Calculated properties

When a thin film exposing the (010) face of Se5Tl2 (~12 Å thick) is calculated with SOGGA, the electron affinity is 4.45 eV.

We ran TASK on Se_{S} (site 4 of 6) in a sheet of AsS6Sb3 (1 of 18 replaced) (remark: doubtful) and found that its electron affinity is 3.91 eV.

We ran r2SCAN+rVV10 on a (110)-oriented K2NiO2 surface (space group I4/mmm) (film thickness 11.1 Å) and found that its electron affinity is 2.56 eV.

When a (100)-oriented AuCl2K surface (space group C2/m) (film thickness 4.1 Å) is calculated with LDA, the electron affinity is 2.56 eV.

We ran r2SCAN+D3(BJ) on V substituting for W (next to 5 S and 1 Te) in a sheet of W2S3Te (1 in 12) (remark: doubtful) and found that its electron affinity is 5.68 eV.

When a (001)-oriented GaLiO6Si2 surface (space group C2/c) (film thickness 5.0 Å) is calculated with r2SCAN+D4, the electron affinity is 3.93 eV.

When the (11-20) surface of In2Al2AsSb3 (space group P3m1) (4.4 Å film) is calculated with PBEsol, the electron affinity is 3.76 eV.

As measured, CuInS2 (chalcopyrite, I-42d) has an electron affinity of 4.04 eV. We ran N12-SX on a (11-20)-oriented CuInS2 surface (space group R3m) (film thickness 9.7 Å) and found that its electron affinity is 4.09 eV.

When a nanosheet of Ca2I6Pb (space group P-31m) (layer count 3) is calculated with LDA, the electron affinity is 3.36 eV.

We ran TM on a nanosheet of CdCl2O2Pb2 (space group C2/m) (layer count 2) and found that its electron affinity is 3.11 eV.

We ran HSE06 on the (11-20) surface of LiLuTe2 (space group R-3m) (10.5 Å film) and found that its electron affinity is 3.41 eV.

We ran rVV10 on a nanosheet of HfPt2S6 (space group R-3) (layer count 2) and found that its electron affinity is 4.94 eV.